Calculated properties

compound & system & functional & ground-state Bader charge of O [e] & q_Bader(O) with the core hole (hole charge included) [e] & CLS_max − CLS_min for O 1s over like atoms (initial state) [eV] \\
\hline
α-cristobalite SiO2(101) with 4.9 Cl per nm² & surface O atom (bonded to 2 Si; 2.9 Å below the surface's top heavy atom; one of 8 alike) & r2SCAN on r2SCAN+rVV10 geometries & -1.62 & -0.90 & 0.05 \\